When neutral interstitial S in Ga2STe2 [#44] (periodic cell with 35 atoms) is calculated with r²SCAN, the largest shift of a host atom is 0.995 Å.

When neutral B in an interstitial position in Fe-Co compound Fe3Co5 [#166] (periodic cell with 32 atoms) is calculated with r²SCAN, the largest shift of a host atom is 0.395 Å.

We ran r²SCAN on neutral interstitial Cu in CuZnP2O7 [#5] (periodic cell with 33 atoms) and found that its largest shift of a host atom is 0.618 Å.

We ran r²SCAN on a neutral Sb-on-Zr antisite (14-fold site) in zirconium iridium antimonide Zr6IrSb2 [#157] (periodic cell with 27 atoms) and found that its largest shift of a host atom is 0.190 Å.